Computed values

When Ca2 Ga1 Ge4 Ni3 in P-4m2, tetragonal is calculated with r²SCAN, the unscreened free-carrier plasma energy ħω_p is 4.89 eV, the lowest bare plasma energy over all polarisations is 3.91 eV, the lowest bulk plasmon energy is 15.18 eV, the Q_LSP (−ε′/ε″) at 633 nm is 0.09, the solar absorptivity of the opaque material is 41 % and the T_vis of a 10 nm film is 37 %.